According to PBEsol, orthorhombic Sn6Mn (Cmcm) has a lattice constant a of 8.879 Å, a lattice constant b of 6.595 Å, a lattice constant c of 11.56 Å, a density of 7.530 g/cm³ and a mean distance to the nearest neighbour of 2.836 Å. At the PBEsol level, Fe7Ni3 (C2/m) (-1% uniaxial strain along [001]) shows a lattice constant a of 12.73 Å, a lattice constant b of 3.476 Å, a lattice constant c of 4.947 Å, a density of 8.760 g/cm³, a mean distance to the nearest neighbour of 2.445 Å and a shortest distance from Ni to its first shell of neighbours of 2.444 Å. At the PBEsol level, monoclinic Ta3Hf2Cr3C8 (P2/m) (uniaxial strain ∥ [001]: +3%) shows a lattice constant a of 5.337 Å, a lattice constant b of 3.095 Å, a lattice constant c of 10.31 Å, a density of 11.42 g/cm³, a mean distance to the nearest neighbour of 2.141 Å and a shortest distance from Ta to its first shell of neighbours of 2.193 Å. According to PBEsol, tetragonal Rh2CoFe5 (I4/mmm) has a lattice constant a of 5.783 Å, a lattice constant c of 5.809 Å, a density of 9.300 g/cm³, a mean distance to the nearest neighbour of 2.508 Å, a shortest distance from Fe to its first shell of neighbours of 2.508 Å and a longest distance from Fe to its first shell of neighbours of 2.508 Å. At the r²SCAN level, cubic Ir2FeGe (Fm-3m) shows a lattice constant a of 6.059 Å, a density of 15.32 g/cm³ and a mean distance to the nearest neighbour of 2.624 Å. At the HSE06 level, ilmenite-type TiNiO3 (uniaxial strain ∥ [0001]: +2%) shows a lattice constant a of 5.004 Å, a lattice constant c of 14.07 Å, a density of 5.047 g/cm³, a mean distance to the nearest neighbour of 1.899 Å, a shortest distance from Ti to its first shell of neighbours of 1.857 Å and a longest distance from Ti to its first shell of neighbours of 2.102 Å. Experiment gives unstrained TiNiO3 (hexagonal, R-3) a density of 5 g/cm³ (298 K). Experiment gives unstrained TiNiO3 (ilmenite, R-3) a = 5.044, c = 13.819 Å. According to r²SCAN, rhombohedral InSc2N (R-3m) has a lattice constant a of 3.274 Å, a lattice constant c of 22.23 Å, a density of 5.279 g/cm³, a mean distance to the nearest neighbour of 2.465 Å, a shortest distance from In to its first shell of neighbours of 3.134 Å and a longest distance from In to its first shell of neighbours of 3.274 Å. At the r²SCAN level, Ga2As2Se3Te3 (P2/m) (+1% uniaxial strain along [010]) shows a lattice constant a of 6.719 Å, a lattice constant b of 3.949 Å, a lattice constant c of 10.04 Å, a density of 5.800 g/cm³, a mean distance to the nearest neighbour of 2.670 Å and a shortest distance from Te to its first shell of neighbours of 2.714 Å.